DFT results

scission of surface-bound IrCl(CO)3 into surface-bound IrCl(CO)2 and CO on Ir(111) predosed with O to 7.8 atoms/nm², surface cell area 1.03 nm² | harmonic transition-state theory on RPBE//rev-vdW-DF2 (remark: the layer rearranges into a higher form than its reference, and a lower one may exist; may be too fast, as any rise to the separated fragments isn't counted) | log10(k_1/s⁻¹), forward step, T = 200 °C 8.3 | log10(k_1/s⁻¹), forward step, T = 300 °C 9.1 | log10(k_1/s⁻¹), forward step, T = 400 °C 9.6 | log10(reaction probability per collision from the gas) at 300 °C, site blocking by the layer ignored -9.3